When acid hydrolysis of the Si–O bond in Si(OH)3-OZr(OH)3 (zirconium silicate cluster model) with H3O⁺ in aqueous solution (associative pathway, 3 additional explicit waters, etchant concentration 1 mol/L) is calculated with ωB97M-V/SMD//B3LYP-D4 (remark: this method missed its lab check; the metal has fewer neighbors than in many solids, so may react far more easily than its film; the metal may hold too few waters; forms with a further bridge, which can be much lower, were left out), the in vacuo electronic energy contribution to the free energy of activation at 25 °C is 65.2 kJ/mol, the implicit solvation contribution to the free energy barrier at 25 °C is 1.2 kJ/mol, the ΔZPE‡ at 25 °C is 2.8 kJ/mol, the thermal contribution to the activation enthalpy (excluding zero-point energy) at 25 °C is -5.2 kJ/mol and the -TΔS term in the Gibbs free energy barrier at 25 °C is 11.4 kJ/mol. When the aqueous cleavage of the B-F bond of [BF3-F]⁻ by OH⁻ (3 further explicit waters, etchant at 1 mol/L, direct path with no adduct) is calculated with ωB97M-V/SMD//B3LYP-D4 (remark: this method missed its lab check; continuum solvation is poor at so high a charge), the in vacuo electronic energy contribution to the free energy of activation at 25 °C is 468.1 kJ/mol, the implicit solvation contribution to the free energy barrier at 25 °C is -333.5 kJ/mol, the ΔZPE‡ at 25 °C is 3.9 kJ/mol, the thermal contribution to the activation enthalpy (excluding zero-point energy) at 25 °C is 0.3 kJ/mol and the -TΔS term in the Gibbs free energy barrier at 25 °C is 50.5 kJ/mol. We ran ωB97M-V/SMD//B3LYP-D4 on the aqueous cleavage of the Si-Si bond of Si(SiH3)F2-SiH3 (a cluster model of silicon) by HF with acetic acid (3 further explicit waters, etchant at 1 mol/L, its parts already together, associative path) (remark: this method missed its lab check; rough, as its top isn't a saddle; B3LYP-D4 and ωB97M-V disagree, so the saddle may be misplaced) and found that its in vacuo electronic energy contribution to the free energy of activation at 25 °C is 69.8 kJ/mol, its implicit solvation contribution to the free energy barrier at 25 °C is -49.9 kJ/mol, its ΔZPE‡ at 25 °C is -1.8 kJ/mol, its thermal contribution to the activation enthalpy (excluding zero-point energy) at 25 °C is 0.9 kJ/mol and its -TΔS term in the Gibbs free energy barrier at 25 °C is 54.1 kJ/mol. We ran ωB97M-V/SMD//B3LYP-D4 on the aqueous cleavage of the Si-Si bond of Si(OSiH3)3-SiH3 (a cluster model of silicon under its native oxide) by HF (associative pathway, 3 additional explicit waters, etchant concentration 1 mol/L) (remark: this method missed its lab check) and found that its in vacuo electronic energy contribution to the free energy of activation at 25 °C is 116.6 kJ/mol, its implicit solvation contribution to the free energy barrier at 25 °C is -82.5 kJ/mol, its ΔZPE‡ at 25 °C is 6.7 kJ/mol, its thermal contribution to the activation enthalpy (excluding zero-point energy) at 25 °C is -1.9 kJ/mol and its -TΔS term in the Gibbs free energy barrier at 25 °C is 61.0 kJ/mol.